crystal  system  method  remark  result
the aqueous oxidation of the Si-Sb bond of SiH2(OH)-SbH2 (a cluster model of antimony-doped silicon) by peracetic acid with HF  3 further explicit waters, etchant at 1 mol/L, its parts already together, one-step oxidation  r2SCAN-D4/SMD//B3LYP-D4  this method missed its lab check  largest free energy barrier at 25 °C measured from the reactants or any preceding minimum 57.4 kJ/mol; log10 of the reaction rate per bond in 1/s from the Eyring equation at 25 °C with the preassociated etchant complex at 1 M 2.7
amorphous In-Ga-Zn-O (In:Ga:Zn = 1:3:6)  O atom (bonded to 1 In, 1 Ga and 2 Zn; to 1 Ga and 2 Zn without the defect; 3.29 Å from the defect) at interstitial H (charge +1; as a hydroxyl; nearest metals Ga at 2.2 Å, Zn at 2.3 Å, Zn at 2.3 Å, Zn at 2.7 Å and Zn at 2.8 Å)  LAK on r2SCAN geometries  such values missed their lab check; a learned potential made the glass; includes a lasting rearrangement of the glass  ¹⁷O quadrupole coupling constant (C_Q) -2.00 MHz
a free-standing (001) film of 6 cation layers cut from antipolar orthorhombic (Pbca) ZrO2  indexed on a 10.1 × 5.3 × 5.1 Å cell, with 2 HF taken up on each face per 53 Å² cell  one-shot HSE06 on r2SCAN+rVV10 orbitals and geometries  not checked against measurements; sensitive to the arrangement of H; the k-mesh can miss a band edge  electron affinity measured from the bulk EC to the mean of the two surface vacuum levels 2.51 eV
a-InGaZnO4 with 6.9 surface OH sites per nm²  band of the symmetric C-H stretch of CH3 bonded to C (3 modes per cell) at the reacting site before the step O-SiH2(NHtBu)* + H2O → O-SiH2(OH)* + tBuNH2 (earlier: SiH2(NHtBu)2 binds at O-H and loses NHtBu as tBuNH2), A_cell = 1.2 nm²  PBEsol  one small patch, and a learned potential made the glass  mean length of the bonds involved in the stretch 1.105 Å
GaF3(01-12) slab at its fivefold-coordinated site  ligand transfer F* + AlH(CH3)2 → H* + AlF(CH3)2, which hands H to a top Ga atom (originally bonded to 5 F), A = 2.01 nm² per surface cell  r2SCAN+rVV10  not checked against measurements  adsorption energy of the reactant in the initial state, negative when bound -2.86 eV; reaction energy from the separated reactants to the separated products -0.60 eV; reaction energy before product desorption, relative to the separated reactants -3.32 eV; desorption energy of the gaseous reaction product 2.72 eV
first-order saddle point on the gas-phase protolysis pathway from Hf(OH)2I2 + H2O to Hf(OH)3I + HI  on the singlet potential energy surface  ωB97X-D3(BJ)  -  imaginary frequency ν‡ (absolute value) 362 1/cm; q_Hirshfeld (first reactant fragment) 0.06 e
cassiterite (SnO2)  manganese dopant on a tin site, charge -1, spin 2, about C2h symmetry, nucleus: Sn with 6 O at 2.00 to 2.08 Å, 3.71 Å from the atom with the most spin, mean of 2 alike  PBEsol on HSE06 geometries  rough, as it's sensitive to the k-mesh; the isotropic part lacks core polarization  isotropic component of the tin-119 hyperfine tensor -17.2 MHz; anisotropic part (A∥ − a)/2 of the ¹¹⁹Sn hyperfine interaction -1.12 MHz
gallium zinc oxide (amorphous, 5 Ga per 1 Zn)  Ga atom (bonded to 4 O at 1.82 to 1.86 Å) (the 3rd highest in coupling of 3 such), defect-free quenched configuration #3  r2SCAN  such values missed their lab check; a learned potential made the glass  ⁷¹Ga quadrupole coupling constant (C_Q) -10.7 MHz; quadrupole asymmetry parameter η 0.30